Calculated properties

DFT-HSE06 predicts that the neutral Sc vacancy (site 1 of 4) in Y$_{3}$Sc$_{4}$AlN$_{8}$ (space group P2, #3) (supercell of 32 atoms) (remark: doubtful: the cells may be in different spin or electronic states, so their differences needn't come from the stated change) has a calculated widest gap near the Fermi level of 1.360 eV and a calculated gap between filled and empty levels of 0.000 eV.

r2SCAN+D3(BJ) gives an As-for-S substitution in Cu$_{3}$VS$_{3}$Se (space group R3m, #160) (1/12 substitution) a calculated widest gap near the Fermi level of 0.918 eV and a calculated gap between filled and empty levels of 0.000 eV.